First-principles data

LiNbO3-type zinc metagermanate (space group R3c), +2% axial strain in the [112̄0] direction by DFT (r2SCAN) (remark: without LO-TO splitting) => top optical phonon 741 cm-1
LaYCu₂Ga₂ (space group P3̄m1) by PET-MAD-S 1.6 (machine-learned potential) (remark: without LO-TO splitting) => top optical phonon 183 cm-1
AuGaS2 (space group R-3m) by DFT-PBEsol (remark: without LO-TO splitting) => top optical phonon 441 cm-1
ZrCoNiZn (space group F4̄3m), +0.5% axial strain in the [111] direction by DFT-PBEsol (remark: without LO-TO splitting) => top optical phonon 233 cm-1
SrPbFeBiO₆ (space group F4̄3m), in the SrPbFeNbO₆ lattice by PET-OMat-S (machine-learned potential) (remark: without LO-TO splitting) => top optical phonon 829 cm-1
ZnBAlS₄ (space group I4̄) by DFT (r2SCAN) (remark: without LO-TO splitting) => top optical phonon 649 cm-1
tantalum tetratelluride (space group P4/mcc), +0.8% axial strain in the [001] direction by DFT-PBEsol (remark: without LO-TO splitting) => top optical phonon 181 cm-1
LaCo₃Pd₂ (space group Cmmm) by hybrid DFT (HSE06) (remark: doubtful: the cells may be in different spin or electronic states, so their differences needn't come from the stated change; without LO-TO splitting) => top optical phonon 300 cm-1
NbIr₂Al (space group Fm3̄m) by DFT (r2SCAN) (remark: without LO-TO splitting) => top optical phonon 271 cm-1
B2 NiMn (space group Pm-3m), +4.5% uniaxial strain along [001] by DFT (r2SCAN) (remark: doubtful; without LO-TO splitting) => top optical phonon 264 cm-1
Rh₂GaGe (space group Fm3̄m), in the Co₂GaGe lattice by DFT (r2SCAN) (remark: without LO-TO splitting) => top optical phonon 260 cm-1
TlCu₂InCl₆ (space group R3̄), 2 GPa by DFT (r2SCAN) (remark: without LO-TO splitting) => top optical phonon 301 cm-1